Computed values

oxygen vacancy near the interface of silicon (001) with SiO2 (0.0 Å into the Si from interface 1, total charge 0, reaction: Si-Si + NH3 → Si-NH2 + H-Si) was studied in HISS (remark: one path at one site in one model; the bonds that change differ from those named; may include a change elsewhere in the stack; not checked against measurements), where its initial-state energy relative to the isolated neutral site and gas-phase NH3 equals -0.11 eV and its energy change from the isolated neutral site and gaseous NH3 to the final state equals 0.40 eV. Within r²SCAN, a normal Si-O bond in the near-interface region of SiO2 on Si-strained Si0.5Ge0.5(001) (0.6 Å into the Si0.5Ge0.5 from interface 1, total charge 0, reaction: Si-O + NH3 → Si-NH2 + H-O) (remark: one path at one site in one model; the bonds that change differ from those named; not checked against measurements) is found to have an initial-state energy relative to the isolated neutral site and gas-phase NH3 of 0.30 eV and an energy change from the isolated neutral site and gaseous NH3 to the final state of 1.82 eV. Within HSE, a regular Si-O bond near the interface of amorphous La2O3 on amorphous SiO2 (2.7 Å into the amorphous SiO2 from interface 1, total charge 0, reaction: Si-O + NH3 → Si-NH2 + H-O) (remark: one path at one site in one model; not checked against measurements) is found to have an initial-state energy relative to the isolated neutral site and gas-phase NH3 of -0.30 eV, an apparent reaction barrier measured from the isolated neutral site and gaseous NH3 of 2.28 eV and an energy change from the isolated neutral site and gaseous NH3 to the final state of -0.38 eV.